Computed values

Within HISS, hexagonal ZrPtAl (P-62c) (remark: doubtful: the average over energy may be far from the value at the Fermi level itself, and can even change the other way) is found to have a density of electronic states g(E) within roughly 0.4 eV on either side of the Fermi level of 0.282 states/eV per atom.